Crystal; Case; Functional; Remark; Core-level N 1s binding energy (from the vacuum level of the adsorbate-free surface, calibrated to one measured line) [eV]; Core-level N 1s binding-energy shift (relative to the substrate's own line) [eV]
β-Si3N4(0001) with 6.0 NH2 and 6.0 NH per nm²; "N atom (in a molecule with no bond to the surface; bonded to 2 C and Zr; accepting an H bond from N; one of 4 alike) of intact adsorbed Zr(NMe2)4, coverage 0.67 per nm²"; PBEsol ΔSCF on r2SCAN+rVV10 geometries; its lab check passed, but had no case like this; 402.30; 1.75